| Compound | Case | Theory | Remark | Result |
|---|---|---|---|---|
| amorphous Si40O40N18C10H14 cell representing SiOCN with 11 at.% H | reaction Si-N + H2 → Si-H + H-N of one molecule with one Si-N bond, one representative 1.77 Å bond forming Si–N–Si angles of 107° and 122°, with 1 O, 2 N and 1 C ligands on the attacked Si and 3 Si on the leaving N | r2SCAN on r2SCAN+rVV10 geometries | the same calculation in r2SCAN+rVV10 missed its lab check on reaction energies; the glass is a bond-switching model; the attacked bond doesn't fully break | reaction energy ΔE referenced to the isolated molecule and the bare glass, negative if favorable 1.54 eV |
| reaction Ir(cod)* → Ir* + cod* on Al/Ir-terminated IrAl(110) | cod: 1,5-cyclooctadiene | RPBE//rev-vdW-DF2 | this method puts whole depositions too far uphill | surface reaction energy ΔE, each adsorbate in its own cell 1.78 eV |
| AlN(10-10), with one NH2 on each top Al and one H on each top N | reaction N-AlEt2* + H → N-AlEt(CH2CH2)* + H2 (hydrogen abstraction by a radical; following N-H* + AlEt3 → N-AlEt2* + C2H6; the grafted Al is bonded to one N and one NH2 of the surface), 0.93 nm² cell | HSE06-D3(BJ)//r2SCAN+rVV10 | not checked against measurements | energy of the separated products relative to the separated reactants -0.32 eV; energy of the adsorbed products relative to the separated reactants, prior to desorption -0.41 eV; volatile by-product desorption energy 0.09 eV |
| elementary step cyclo[C(C(CH)(CH3))CHCHC(CH2)CHCH]* + O* -> cyclo[C(C(C)(CH3))CHCHC(CH2)CHCH]* + OH* on the Ru(0001) surface | - | r2SCAN+rVV10//rev-vdW-DF2 | not checked against measurements | surface reaction energy ΔE, each adsorbate in its own cell 0.43 eV |
| Cl-covered NiAl(110) (6.5 Cl/nm² on the terrace) | etch step *AlCl + *Cl → AlCl2(g) (the Al is an adatom, and takes Cl from the terrace), A = 0.92 nm² per surface cell | rev-vdW-DF2//r2SCAN+rVV10 | not checked against measurements; the open-shell product is less sure | reaction energy with the separated products as the final state 2.68 eV; ΔE_des of the gaseous product 2.87 eV; E_des (from the most stable adsorbed form found) 3.16 eV |
| surface step cyclo[CH(SiI2)CHCHCHCH]* → (Cp)* + SiI2* on the Si-terminated C54-TiSi2(111) surface | - | RPBE//rev-vdW-DF2 | not checked against measurements; the surface itself rearranges | surface reaction energy ΔE, each adsorbate in its own cell -0.29 eV |
| decomposition of the PO adsorbate to O and P adatoms on silicon-terminated CoSi2(111) | - | r2SCAN+rVV10//rev-vdW-DF2 | not checked against measurements | surface reaction energy ΔE, each adsorbate in its own cell 0.53 eV |
| bare (100) face of TiN | reaction [C4H7O]* + MoCl5 → Cl* + [C4H7O]MoCl4* at a full inhibitor layer of butanal (bound by butanal → C4H7O* + ½ H2; 5.6 per nm²), slab cell with a surface area of 1.78 nm² | optB88-vdW//r2SCAN+rVV10 | not checked against measurements; other bonds change too | reaction energy before product desorption, relative to the separated reactants -2.36 eV |
| Al(N(CH3)2)* + H* → Al* + HN(CH3)2* on Al/Rh-terminated RhAl(110) | - | r2SCAN+rVV10//rev-vdW-DF2 | this method puts whole depositions too far uphill | surface reaction energy ΔE, each adsorbate in its own cell 0.88 eV |
| surface reaction Al(CH3)2ClF* + TiF3* → Ti(CH3)F3* + Al(CH3)ClF* on the Al-terminated γ-TiAl(110) surface | - | RPBE//rev-vdW-DF2 | this method puts whole depositions too far uphill; may include the slab's own magnetism | surface reaction energy ΔE, each adsorbate in its own cell -0.35 eV |
| cleavage of hydrogen from surface-bound SiH3Cl, with SiH2Cl and H both staying adsorbed, on tetragonal MoSi2(112) terminated by silicon | - | RPBE//rev-vdW-DF2 | not checked against measurements | surface reaction energy ΔE, each adsorbate in its own cell -1.09 eV |
| bare Mo(110) | reaction C5H5* → C5H4* + H* (ligand's decomposition on a metal; following CpH → C5H5* + H), 1.12 nm² cell | RPBE//r2SCAN+rVV10 | not checked against measurements | net energy change on reaction, ΔE 0.03 eV; reaction energy to the product, at the best site found -0.22 eV |